Formula & Case & Functional & Remark & Result \\
\hline
third intermediate in the aqueous cleavage of the Si-N bond of Si(NH2)3-N(CH3)2 (a cluster model of SiCN) by water (helped by H3PO4) & 3 further explicit waters, etchant at 1 mol/L, associative path; at this point: adduct & B3LYP-D4/C-PCM & - & Si-N distance (bond to the leaving group) 2.018 Å \\
fourth intermediate in the aqueous cleavage of the Si-N bond of Si(NHSiH3)2F-NHSiH3 (a cluster model of silicon nitride) by water (helped by NH4⁺) & 3 further explicit waters, etchant at 1 mol/L, associative path; at this point: adduct & B3LYP-D4/C-PCM & - & Si-N distance (bond to the leaving group) 1.731 Å; Si-O distance (new bond) 1.697 Å; angle between the new bond and the bond to the leaving group 119 degrees \\
fifth transition state in the aqueous cleavage of the Si-N bond of SiF3-N(SiH3)2 (a cluster model of silicon nitride) by H2PO4⁻ & 3 further explicit waters, etchant at 1 mol/L, associative path; at this point: H transfer & B3LYP-D4/C-PCM & the vibrations don't confirm a saddle & Si-N distance (bond to the leaving group) 1.984 Å \\
TS2 of the aqueous Si(NH$_{2}$)$_{3}$-NHSi(CH$_{3}$)$_{3}$ + H2O reaction (Si–N cleavage, cluster model of SiCN) & 3 further explicit waters, in pure water, associative path; at this point: H transfer & B3LYP-D4/C-PCM & - & Si-N distance (bond to the leaving group) 1.833 Å; magnitude of the imaginary frequency 789 cm-1 \\